{"compound": "NiAlGe", "space_group": "I4/mmm, No. 139", "method": "r2SCAN", "crystallographic density D_x [g cm⁻³]": 5.89, "energy above the lowest-energy combination of other phases [meV atom⁻¹]": 136, "cohesive energy of the solid [eV atom⁻¹]": 4.36, "total density of states (TDOS) at E_F [per eV per atom]": 0.34}
{"compound": "YHfNbO6", "space_group": "Cc, No. 9", "method": "PBE", "crystallographic density D_x [g cm⁻³]": 6.92, "energy above the lowest-energy combination of other phases [meV atom⁻¹]": 46, "cohesive energy of the solid [eV atom⁻¹]": 7.26}
{"compound": "Ba2La2Cu2Ti2O11", "space_group": "P4/mmm, No. 123", "method": "r2SCAN", "crystallographic density D_x [g cm⁻³]": 6.44, "energy above the lowest-energy combination of other phases [meV atom⁻¹]": -19, "cohesive energy of the solid [eV atom⁻¹]": 6.13}
{"compound": "K4TeO5", "space_group": "I4", "method": "r2SCAN+rVV10", "formation enthalpy [eV atom⁻¹]": -1.65}